According to BEEF-vdW, La₂Ni₄InSi₃ [#115] (uniaxial [100] strain of -4.5%) has a D(E) averaged from about 0.2 eV below to about 0.2 eV above EF of 0.724 states/eV per atom, an energy relative to the unstrained structure of 12.10 meV/atom and a uniaxial stress σ (positive in tension) of -4.948 GPa.